formula	symmetry	case	theory	remark	result
wurtzite zinc oxide	-	complex formed by an interstitial hydrogen atom and nitrogen on the oxygen site, charge 0, Cs symmetry, local vibrational mode: the highest of 3, mainly a stretch of N-H	r2SCAN	-	Δω_harm (H→D at the defect) -888.0 1/cm; ν(H)/ν(D) (harmonic, H → D at the defect) 1.368; Δω_harm (¹⁴N → ¹⁵N at the defect N) -7.3 1/cm
the gas-phase dissociative ionization e⁻ + MoO(acac)2 → MoO(acac) + acac⁺ (rearranged) + 2 e⁻	-	acac: acetylacetonato	B2GP-PLYP-D3(BJ)//ωB97X-D3(BJ)	not checked against measurements; a ground state's spin is unsure	thermochemical threshold Eth(0 K) 12.83 eV
ScAlGe	No. 63	DFT-r2SCAN optimised structure, a0 < c0 < b0	HSE06	-	vF (Fermi-surface average) 7.64 ×10⁵ m/s
amorphous SiO2 with 4.1 OH per nm²	-	reaction O-H* + Ru(EtCp)2 → O-Ru(EtCp)* + EtCpH (Ru(EtCp)2 = bis(ethylcyclopentadienyl)ruthenium) at a full inhibitor layer of bis(dimethylamino)dimethylsilane (bound by SiMe2(NMe2)2 + H* → SiC4H12N* + C2H7N; 2.1 per nm²), 1.45 nm² cell	rev-vdW-DF2//r2SCAN+rVV10	not checked against measurements; one patch of a glass that a learned potential made; the slab has a lower form	TS energy relative to separated reactants 2.41 eV; activation barrier from the adsorbed state 3.16 eV; ΔE, separated reactants → adsorbed products 1.78 eV; net reaction energy with reactants and products at infinite separation 2.28 eV
reaction MoO2Cl2* + Si* → MoO2Cl* + SiCl* on Si-terminated hexagonal MoSi2(10-11)	-	-	harmonic transition-state theory on r2SCAN+rVV10//rev-vdW-DF2	the same calculation in rev-vdW-DF2 missed its lab check on barriers	base-10 logarithm of the per-site forward rate constant in s⁻¹ at 200 °C and unit coverages -0.3; base-10 logarithm of the per-site forward rate constant in s⁻¹ at 300 °C and unit coverages 2.0; base-10 logarithm of the per-site forward rate constant in s⁻¹ at 400 °C and unit coverages 3.6; log10 kb (s⁻¹ per site, unit coverages) at 300 °C -0.1
wurtzite Al0.75Sc0.25N containing 16.7 at.% lanthanum relative to total cations	-	film orientation (0001), +3% biaxial strain, single quasi-random Al28Sc12La8N48 supercell, mono-domain	r2SCAN	not checked against measurements	C11 199 GPa; C12 107 GPa; C13 110 GPa; C33 178 GPa; C44 81 GPa
wurtzite AlN with Si replacing Al at the 180° domain wall on (21-30)	-	kinked IDB* (one kink per 2½ cells) advancing by kink motion, -2% biaxial strain in the plane normal to the polar axis, defect charge +1, wall area per defect 81 Å²	r2SCAN+rVV10	not checked against measurements; uncorrected for its images' field, which can attract the wall	domain-wall step barrier through the defect, easier direction 1.830 eV; domain-wall step barrier through the defect, harder direction 1.830 eV; ΔE_barrier for the DW to pass the defect, overall, easier direction 1.830 eV; highest overall energy barrier for domain-wall motion past the defect in the harder direction 1.864 eV
bare W(110)	-	ordered monolayer of the phosphonic acid C4H11O3P (R-PO(OH)2 → RPO3H* + ½ H2, R = butyl)	r2SCAN+rVV10 on rev-vdW-DF2 geometries	this kind of calculation missed its lab check	most favourable monolayer density in terms of energy per molecule (of 3.54, 4.04 and 4.72) 4.72 molecules/nm²
vanadium disilicide (VSi2)	No. 180	-	PBEsol on rescaled r2SCAN geometries	-	bulk density of states at the Fermi energy 0.719 states/(eV atom)
a-C:H with a hydrogen content of 36 at.% (simulation cell C96H54)	-	one Ar atom, most stable site in a single supercell, center 2.8 Å from the nearest unperturbed host atom, shortest guest–host distance d(Ar–H) = 2.80 Å	r2SCAN on r2SCAN+rVV10 geometries	not checked against measurements; the glass is a bond-switching model	E_sol (vs. free gas, < 0 if bound) -0.05 eV
wurtzite AlN containing 8.33 at.% scandium relative to total cations	-	0 GPa, one Al44Sc4N48 quasirandom supercell, lowest of the unconstrained ferroelectric switching paths found, 48 formula units	r2SCAN+rVV10	not checked against measurements	polarisation switching barrier 83.0 meV per formula unit
gaseous Ru(CO)3(NMe3)⁻	-	doublet, anion of: tricarbonyl(trimethylamine)ruthenium	ωB97X-D3(BJ)	-	shortest Ru–C bond length (central atom to ligand) 1.851 Å; longest center-to-ligand Ru–C distance 1.871 Å; Ru–N separation 2.324 Å; narrowest C–Ru–C angle 96 degrees; widest angle at ruthenium between two Ru–C bonds 120 degrees; smallest angle between Ru–C and Ru–N bonds at the same Ru atom 100 degrees
Y5Pd2In4	Pbam	r2SCAN structure, axes c < a < b	PBEsol	-	a-axis ρ₀λ figure of merit in the constant-mean-free-path approximation 28.9 ×10⁻¹⁶ Ω m²; product of bulk resistivity and electron mean free path for current along b, with constant mean free path 40.1 ×10⁻¹⁶ Ω m²; ρ₀λ product along c (constant mean free path approximation) 15.1 ×10⁻¹⁶ Ω m²; product of bulk resistivity and electron mean free path ρ0λ (constant λ, conductivity averaged over directions) 23.9 ×10⁻¹⁶ Ω m²
Ru(0001) (clean surface)	-	reaction aniline → NHPh* + H* (by N-H scission), cell footprint 1.01 nm²	optB88-vdW//r2SCAN+rVV10	not checked against measurements	reaction energy from the separated reactants to the adsorbed products, with the surface annealed -2.73 eV
unsupported 8-cation-layer (011) slab cleaved from ferroelectric o-ZrO2 (Pca21)	-	polar axis: c, adsorbed H2O: 5 per face, cell area: 38 Å²	r2SCAN+rVV10	not checked against measurements	avg. bond length (cation layer no. 1 from the +P surface) 2.134 Å; avg. bond length (cation layer no. 2 from the +P surface) 2.147 Å; avg. bond length (cation layer no. 3 from the +P surface) 2.135 Å; avg. bond length (cation layer no. 4 from the +P surface) 2.135 Å; avg. bond length (cation layer no. 5 from the +P surface) 2.131 Å; avg. bond length (cation layer no. 6 from the +P surface) 2.138 Å
Mo	Im-3m	free-standing 2.9 nm thick (110) film, 13 atomic layers, 300 K, current along [001]	PBEsol on rescaled r2SCAN geometries	not checked against measurements	ballistic Landauer conductance per width 49.7 G₀/nm; ballistic electrical conductance divided by cross-section area 1.34 ×10¹⁵ S/m²; Sharvin conductance per unit area relative to the bulk value 1.02; conductivity normalised by its bulk value at the same constant τ 0.914